With PBE+D3(BJ), we obtain for ordered W0.25Mo0.75S2 (#187) a lattice parameter along the a axis of 3.149 Å, a c of 24.17 Å, a mass density of 5.825 g/cm³ and a mean nearest-neighbour (NN) spacing of 2.401 Å.